DFT results

Rh on Rh(100), at 535 K and 0.1 ML/s was studied in PBE hop and exchange barriers with kinetic Monte Carlo, where its atoms swapped into the seed equals 0.0 %.

Within PBE hop and exchange barriers with kinetic Monte Carlo, Ag on Pd(100) at +2% strain, at 297 K and 0.5 ML/s is found to have an atoms swapped into the seed of 0.0 %.

Within PBE hop and exchange barriers with kinetic Monte Carlo, Ag/Ag(100) (ε = +2%, T = 410 K, F = 100 ML/s) is found to have an atoms swapped into the seed of 0.0 %.

Pd/Pd(100) (ε = −2%, T = 530 K, F = 0.5 ML/s) was studied in PBE hop and exchange barriers with kinetic Monte Carlo, where its atoms swapped into the seed equals 0.0 %.

the Cu(100) surface at 270 K under an incident Cu flux of 0.001 ML/s was studied in PBE hop and exchange barriers with kinetic Monte Carlo, where its atoms swapped into the seed equals 0.0 %.